Computed values

triclinic RbAs2S4 in P-1 by r²SCAN + spin-orbit coupling -> spin-orbit-induced spin splitting in the valence band 0.00 meV, valence-band spin-splitting strength αv 0.00 eV Å, spin-orbit-induced spin splitting in the conduction band 0.00 meV, spin-splitting coefficient αCB 0.00 eV Å
trigonal InGeTe3 in P-31m by r²SCAN + spin-orbit coupling -> spin-orbit-induced spin splitting in the valence band 0.00 meV, valence-band spin-splitting strength αv 0.00 eV Å, spin-orbit-induced spin splitting in the conduction band 0.00 meV, spin-splitting coefficient αCB 0.00 eV Å
orthorhombic NaTlO in Pmmn by r²SCAN + spin-orbit coupling -> spin-orbit-induced spin splitting in the valence band 0.00 meV, valence-band spin-splitting strength αv 0.00 eV Å, spin-orbit-induced spin splitting in the conduction band 0.00 meV, spin-splitting coefficient αCB 0.00 eV Å
tetragonal FrAuH3 in I4/mmm by r²SCAN + spin-orbit coupling -> spin-orbit-induced spin splitting in the valence band 0.00 meV, valence-band spin-splitting strength αv 0.00 eV Å, spin-orbit-induced spin splitting in the conduction band 0.00 meV, spin-splitting coefficient αCB 0.00 eV Å
monoclinic Ca3MgBr6Cl2 in C2/m by r²SCAN + spin-orbit coupling -> spin-orbit-induced spin splitting in the valence band 0.00 meV, valence-band spin-splitting strength αv 0.00 eV Å, spin-orbit-induced spin splitting in the conduction band 0.00 meV, spin-splitting coefficient αCB 0.00 eV Å
tetragonal Sc2Zr8O19 in P-4m2 by r²SCAN + spin-orbit coupling -> spin-orbit-induced spin splitting in the valence band 0.00 meV, spin-orbit-induced spin splitting in the conduction band 0.00 meV
triclinic Na2Mg5(PO4)4 in P-1 by r²SCAN + spin-orbit coupling -> spin-orbit-induced spin splitting in the valence band 0.00 meV, valence-band spin-splitting strength αv 0.00 eV Å, spin-orbit-induced spin splitting in the conduction band 0.00 meV, spin-splitting coefficient αCB 0.00 eV Å
triclinic C20H12N2O8 in P-1 by r²SCAN + spin-orbit coupling -> spin-orbit-induced spin splitting in the valence band 0.00 meV, valence-band spin-splitting strength αv 0.00 eV Å, spin-orbit-induced spin splitting in the conduction band 0.00 meV, spin-splitting coefficient αCB 0.00 eV Å